Simulation summary

NpY₂Ca₃N₆ [C2/m]
functional: DFT (r2SCAN)
DOS effective mass md* of the conduction band: 8.4 m_e
effective density of states for electrons at room temperature: 6.1e+20 per cm³
separation between the lowest conduction band and the next one of the same spin: 0.01 eV
mh* (DOS): 22 m_e
effective density of states at the valence band edge at room temperature: 2.6e+21 per cm³
energy separation to the next valence band of the same spin: 0.29 eV

AgYTe₂O₈ [I4̄]
functional: DFT (r2SCAN)
DOS effective mass md* of the conduction band: 0.39 m_e
effective density of states for electrons at room temperature: 6e+18 per cm³
splitting between the lowest and second-lowest conduction bands: 2.20 eV
hole effective mass mp*: 4.7 m_e
mh* (DOS): 11 m_e
effective density of states at the valence band edge at room temperature: 8.6e+20 per cm³

AgY₂LiS₄ [P2/m]
functional: DFT (r2SCAN)
DOS effective mass md* of the conduction band: 1.1 m_e
effective density of states for electrons at room temperature: 2.9e+19 per cm³
splitting between the lowest and second-lowest conduction bands: 0.05 eV
hole effective mass mp*: 0.65 m_e
mh* (DOS): 0.87 m_e
effective density of states at the valence band edge at room temperature: 2.1e+19 per cm³

In4AsP3 [Amm2]
functional: r2SCAN+rVV10
DOS effective mass md* of the conduction band: 0.062 m_e
effective density of states for electrons at room temperature: 3.9e+17 per cm³
splitting between the lowest and second-lowest conduction bands: 0.76 eV
hole effective mass mp*: 0.45 m_e
mh* (DOS): 0.90 m_e
effective density of states at the valence band edge at room temperature: 2.1e+19 per cm³